We ran DFT (PBEsol) on SrAu2AgGe (Imm2) and found that its lowest zone-center optical phonon frequency (negative if imaginary) is 34.50 cm-1.